First-principles data

Calculations on Al substituting for Nb (site 3 of 3) in 4H-NbSe2 (space group P-6m2) (1 in 12) with GFN1-xTB (tight binding) yield a D(E) averaged from about 0.4 eV below to about 0.4 eV above EF of 1.089 states/eV per atom.
Calculations on CrFeSi (space group F-43m) with PBEsol yield an arithmetic mean of the Voigt and Reuss shear moduli of 99.68 GPa, an isotropic Young's modulus in the Voigt–Reuss–Hill (VRH) scheme of 260.6 GPa, a C11 of 358.1 GPa, a C12 of 158.7 GPa, a C44 of 99.67 GPa and a νH of 0.307.
With LDA, we obtain for the (100) surface of Pu2Ni2Sn (space group P4/mbm) (7.0 Å film) (remark: not the ground state; doubtful: it includes the strain energy of another functional's geometry) a specific surface energy of 1.6 J/m^2.
Calculations on Cu4Pd2AuSn (space group Amm2, orthorhombic) with PBEsol yield a V/N of 14 Å^3/atom.
Calculations on the TiNbCAs (11-20) surface (space group P-6m2, hexagonal) (6.5 Å film) with optB88-vdW yield a theoretical electronic band gap of 0.0 eV.
Calculations on LaCuO3 (space group R-3c, rhombohedral) with r2SCAN+SOC yield a D(E) averaged from about 0.4 eV below to about 0.4 eV above EF of 0.248 states/eV per atom.
With r²SCAN, we obtain for CsLiCu2Br4 (space group I222, orthorhombic) a V/N of 32 Å^3/atom.
Calculations on Cd substituting for Au in Pd2AuIn (space group P4/mmm, tetragonal) (1 in 8) with r²SCAN yield an energy of substitution of -0.1 eV.